DFT results

Crystal	Symmetry	Method	Remark	Energy of formation [eV per atom]
CaGeCl₄	No. 12	rSCAN	doubtful: it includes the strain energy of another functional's geometry	-1.76
In₅N₂As₃	No. 160	PET-OMat-S (machine-learned potential)	-	0.08
calcium nickel nitride	No. 131	r2SCAN+rVV10	-	-0.79
Ca₂SbH	No. 129	PET-OMat-S (machine-learned potential)	-	-0.88